Calculated properties

Formula  Space group  Theory  Result
Pt3Rb2S4  Fmmm  r²SCAN+rVV10  mean force-constant self-term for Rb 24 N/m; mean force-constant self-term for Pt 215 N/m; mean force-constant self-term for S 155 N/m
BaO9Si4  P-6c2  DFT (r2SCAN)  mean force-constant self-term for Ba 84 N/m; mean force-constant self-term for Si 691 N/m; mean force-constant self-term for O 368 N/m
Sr3In2As4  Pnnm  r²SCAN+rVV10  mean force-constant self-term for Sr 72 N/m; mean force-constant self-term for In 111 N/m; mean force-constant self-term for As 102 N/m
Fe4NiO8Zn  R3m  r²SCAN+U  mean force-constant self-term for Zn 159 N/m; mean force-constant self-term for Ni 176 N/m; mean force-constant self-term for Fe 249 N/m; mean force-constant self-term for O 198 N/m
NaCl-type NTm  -  DFT (r2SCAN)  mean force-constant self-term for Tm 224 N/m; mean force-constant self-term for N 163 N/m
orthorhombic S2Si  -  r²SCAN+rVV10  mean force-constant self-term for Si 324 N/m; mean force-constant self-term for S 186 N/m
BeCr2O4  Pnma  r²SCAN+U  mean force-constant self-term for Be 260 N/m; mean force-constant self-term for Cr 380 N/m; mean force-constant self-term for O 277 N/m
Ge4Zr5  P41212  DFT (r2SCAN)  mean force-constant self-term for Zr 170 N/m; mean force-constant self-term for Ge 151 N/m
CFe3Zn  R-3m  DFT (r2SCAN)  mean force-constant self-term for Fe 190 N/m; mean force-constant self-term for Zn 90 N/m; mean force-constant self-term for C 318 N/m
Ti2GeSi3  Pmmn  DFT (r2SCAN)  mean force-constant self-term for Ti 204 N/m; mean force-constant self-term for Ge 175 N/m; mean force-constant self-term for Si 151 N/m
Gd2O7Zr2  C2/m  DFT (r2SCAN)  mean force-constant self-term for Gd 231 N/m; mean force-constant self-term for Zr 459 N/m; mean force-constant self-term for O 189 N/m
As2O8Zn3  P21/c  DFT (r2SCAN)  mean force-constant self-term for Zn 159 N/m; mean force-constant self-term for As 784 N/m; mean force-constant self-term for O 268 N/m
AgC2O6Y  C2/c  DFT (r2SCAN)  mean force-constant self-term for Ag 71 N/m; mean force-constant self-term for Y 224 N/m; mean force-constant self-term for C 895 N/m; mean force-constant self-term for O 400 N/m
BeCdTe2  Cm  r²SCAN+rVV10  mean force-constant self-term for Cd 86 N/m; mean force-constant self-term for Be 88 N/m; mean force-constant self-term for Te 122 N/m
Cr2O5  Pmmn  r²SCAN+U+rVV10  mean force-constant self-term for Cr 705 N/m; mean force-constant self-term for O 284 N/m
dolomite-type B2CaO6Sn  -  DFT (r2SCAN)  mean force-constant self-term for Ca 125 N/m; mean force-constant self-term for Sn 440 N/m; mean force-constant self-term for B 622 N/m; mean force-constant self-term for O 340 N/m
PdF2-type CoF2  -  r²SCAN+U  mean force-constant self-term for Co 187 N/m; mean force-constant self-term for F 117 N/m
KTl4I5  Immm  r²SCAN+rVV10  mean force-constant self-term for K 28 N/m; mean force-constant self-term for Tl 23 N/m; mean force-constant self-term for I 26 N/m
As3Cs6In  P21/m  r²SCAN+rVV10  mean force-constant self-term for Cs 29 N/m; mean force-constant self-term for In 109 N/m; mean force-constant self-term for As 59 N/m
O4SeSiSm2  Pbcm  DFT (r2SCAN)  mean force-constant self-term for Sm 186 N/m; mean force-constant self-term for Si 721 N/m; mean force-constant self-term for O 276 N/m; mean force-constant self-term for Se 93 N/m
CaY3Mn4O12  Pm  r²SCAN+U  mean force-constant self-term for Ca 128 N/m; mean force-constant self-term for Y 202 N/m; mean force-constant self-term for Mn 338 N/m; mean force-constant self-term for O 155 N/m
Al10O16Zn  R3m  DFT (r2SCAN)  mean force-constant self-term for Zn 215 N/m; mean force-constant self-term for Al 367 N/m; mean force-constant self-term for O 299 N/m
K4Te4Zr  P42/nmc  r²SCAN+rVV10  mean force-constant self-term for K 23 N/m; mean force-constant self-term for Zr 222 N/m; mean force-constant self-term for Te 72 N/m
BaGa2Ge2O8  P21/c  DFT (r2SCAN)  mean force-constant self-term for Ba 88 N/m; mean force-constant self-term for Ga 388 N/m; mean force-constant self-term for Ge 607 N/m; mean force-constant self-term for O 274 N/m
Al3Co2Mn  P4/mmm  DFT (r2SCAN)  mean force-constant self-term for Mn 157 N/m; mean force-constant self-term for Co 185 N/m; mean force-constant self-term for Al 169 N/m
melilite-type Ba2Ge2O7Zn  -  DFT (r2SCAN)  mean force-constant self-term for Ba 100 N/m; mean force-constant self-term for Zn 177 N/m; mean force-constant self-term for Ge 581 N/m; mean force-constant self-term for O 226 N/m
AlCu8Ga2  C2/m  DFT (r2SCAN)  mean force-constant self-term for Cu 101 N/m; mean force-constant self-term for Ga 114 N/m; mean force-constant self-term for Al 122 N/m
MgMnSnO4  Imma  r²SCAN+U  mean force-constant self-term for Mg 162 N/m; mean force-constant self-term for Mn 160 N/m; mean force-constant self-term for Sn 424 N/m; mean force-constant self-term for O 193 N/m
Cs2MnTe2  Ibam  r²SCAN+rVV10  mean force-constant self-term for Cs 25 N/m; mean force-constant self-term for Mn 82 N/m; mean force-constant self-term for Te 67 N/m
AsOYZn  P4/nmm  DFT (r2SCAN)  mean force-constant self-term for Y 181 N/m; mean force-constant self-term for Zn 83 N/m; mean force-constant self-term for As 115 N/m; mean force-constant self-term for O 175 N/m
Ba4Au2AsP  P2/m  r²SCAN+rVV10  mean force-constant self-term for Ba 61 N/m; mean force-constant self-term for Au 27 N/m; mean force-constant self-term for As 65 N/m; mean force-constant self-term for P 62 N/m
O6RuSbSn  P42nm  DFT (r2SCAN)  mean force-constant self-term for Sn 405 N/m; mean force-constant self-term for Ru 484 N/m; mean force-constant self-term for Sb 502 N/m; mean force-constant self-term for O 241 N/m